Computed values

antifluorite Na2Se | DFT (r2SCAN) | band edge's slope at 300 K (conduction edge at a fixed lattice) -0.27 meV/K | band edge's zero point shift (conduction edge at a fixed lattice) -54 meV | band edge's shift at 300 K (conduction edge at a fixed lattice) -111 meV
monoclinic Sr2SiO4 | DFT (r2SCAN) | band edge's slope at 300 K (conduction edge at a fixed lattice) -0.49 meV/K | band edge's zero point shift (conduction edge at a fixed lattice) -207 meV | band edge's shift at 300 K (conduction edge at a fixed lattice) -292 meV
CuAl3As2Se2 (#115) | DFT (r2SCAN) | band edge's slope at 300 K (valence edge at a fixed lattice) 0.06 meV/K | band edge's zero point shift (valence edge at a fixed lattice) 26 meV | band edge's shift at 300 K (valence edge at a fixed lattice) 34 meV
delafossite CuInO2 (#166) | DFT (r2SCAN) | band edge's slope at 300 K (valence edge at a fixed lattice) 0.11 meV/K | band edge's zero point shift (valence edge at a fixed lattice) 117 meV | band edge's shift at 300 K (valence edge at a fixed lattice) 139 meV
hexagonal GaTe (P63/mmc) | DFT (r2SCAN) | band edge's slope at 300 K (conduction edge at a fixed lattice) -0.23 meV/K | band edge's zero point shift (conduction edge at a fixed lattice) -18 meV | band edge's shift at 300 K (conduction edge at a fixed lattice) -74 meV
Ag2HgGeTeS3 (#8) | DFT (r2SCAN) | band edge's slope at 300 K (conduction edge at a fixed lattice) 0.01 meV/K | band edge's zero point shift (conduction edge at a fixed lattice) -22 meV | band edge's shift at 300 K (conduction edge at a fixed lattice) -11 meV
SrTaSbO6 (P-31c) | DFT (r2SCAN) | band edge's slope at 300 K (conduction edge at a fixed lattice) -0.26 meV/K | band edge's zero point shift (conduction edge at a fixed lattice) -228 meV | band edge's shift at 300 K (conduction edge at a fixed lattice) -269 meV
ordered CdTe0.5Se0.5 (#115) | DFT (r2SCAN) | band edge's slope at 300 K (valence edge at a fixed lattice) 0.18 meV/K | band edge's zero point shift (valence edge at a fixed lattice) 25 meV | band edge's shift at 300 K (valence edge at a fixed lattice) 67 meV
Hg3BeTe4 (#121) | DFT (r2SCAN) | band edge's slope at 300 K (conduction edge at a fixed lattice) 0.19 meV/K | band edge's zero point shift (conduction edge at a fixed lattice) -4 meV | band edge's shift at 300 K (conduction edge at a fixed lattice) 50 meV
BaGe7P12 (R-3) | DFT (r2SCAN) | band edge's slope at 300 K (conduction edge at a fixed lattice) -0.34 meV/K | band edge's zero point shift (conduction edge at a fixed lattice) -65 meV | band edge's shift at 300 K (conduction edge at a fixed lattice) -133 meV
TiSn3O8 (#71) | DFT (r2SCAN) | band edge's slope at 300 K (conduction edge at a fixed lattice) -0.08 meV/K | band edge's zero point shift (conduction edge at a fixed lattice) -190 meV | band edge's shift at 300 K (conduction edge at a fixed lattice) -195 meV
ordered In0.875Al0.125Sb (#216) | DFT (r2SCAN) | band edge's slope at 300 K (valence edge at a fixed lattice) 0.14 meV/K | band edge's zero point shift (valence edge at a fixed lattice) 13 meV | band edge's shift at 300 K (valence edge at a fixed lattice) 48 meV